[DD-r2SCAN] gallium mononitride (GaN), Sc substitutional on Ga complexed with a F substitutional on N, total spin moment of 0 μB in the +2 charge state and 1 μB in the +1 charge state (remark: one charge is never the lowest (negative U); such values missed their lab check): lattice relaxation energy in charge state +2, starting from the relaxed structure of charge state +1 = 1.55 eV
[HSE06 hybrid DFT] C-type dysprosium(III) oxide, interstitial Mg atom (remark: this charge state isn't settled): nearest-neighbour distance dNN of Mg (neighbour: O), charge -2 = 2.11 angstrom
[LAK ΔSCF on r2SCAN geometries] amorphous indium gallium zinc oxide with an atomic ratio of In:Ga:Zn = 3:1:1, In atom (with a share of the trapped electrons; neighbours O at 2.06, 2.20, 2.27 and 2.40 Å; nearest metal Zn at 2.57 Å; 1.93 Å from the defect) at an O vacancy (charge 0; the missing O was bonded to 2 In and 2 Zn; nearest metals Zn at 1.5 Å, In at 1.9 Å, In at 2.3 Å, Zn at 2.3 Å and Zn at 3.5 Å) (remark: not checked against measurements; a learned potential made the glass; it may ionize in a larger cell): core-electron binding energy shift ΔCEBE of In 3d from the In mean in the defect-free film = -0.48 eV
[r2SCAN molecular dynamics] bare Cu(111) slab, one impact of a neutral 5 eV F atom, normal incidence, impact line 0.71 Å from one top Cu atom and 1.90 Å from another top Cu atom, slab at 0 K, at peak force on the projectile (remark: one trajectory, not a mean): force on the bombarding species = 31.0 eV/Å, projectile distance to the closest copper atom = 1.36 angstrom, depth of the projectile relative to the highest host atom (positive below, negative above) = -1.08 angstrom